Computed values

crystal & space group & case & theory & remark & ionization potential [eV] \\
\hline
ScGaN$_2$ & P3m1 & (11-20) surface plane, 5.0 Å film & GGA-PBEsol & - & 4.48 \\
Cd$_2$ZnS$_3$ & C2 & (100) surface plane, 6.0 Å film & GGA-PBE & - & 5.94 \\
SrCd$_2$As$_2$ & P-3m1 & (10-11) surface plane, 10.2 Å film & HSE06@PBE & - & 4.20 \\
WMoS$_3$Se & Cm & 2D form, 2 layers & GGA-PBEsol & doubtful & 5.66 \\